revPBE run on ordered Mg0.5Zn0.5O [#156] (remark: doubtful) finished: directionally averaged hole effective mass (harmonic mean) = 0.783 m_0
GLLB-SC run on Cd3Hg3Be5ZnS12 [#157] finished: directionally averaged hole effective mass (harmonic mean) = 0.541 m_0
TPSS run on ordered CaI0.25Br1.75 [#8] finished: directionally averaged hole effective mass (harmonic mean) = 1.637 m_0
LAK run on ordered In0.125Ga0.75Al0.125N [#8], under uniaxial strain of -3% in the [100] direction finished: directionally averaged hole effective mass (harmonic mean) = 0.622 m_0
DFT (PBEsol) run on Mg3ZnS2Se2 [P3m1] finished: directionally averaged hole effective mass (harmonic mean) = 0.572 m_0
DFT (PBE) run on Ga3TeSeS, freestanding sheet, isotropic in-plane strain of +0.75% finished: directionally averaged hole effective mass (harmonic mean) = 2.748 m_0
vdW-DF run on BaPbZr2O6 [Pmm2], +1.5% biaxial strain in the (001) plane (remark: doubtful) finished: directionally averaged hole effective mass (harmonic mean) = 1.681 m_0
DFT (PBE) run on ordered Sn0.5Si0.5O2 [#141] finished: directionally averaged hole effective mass (harmonic mean) = 2.494 m_0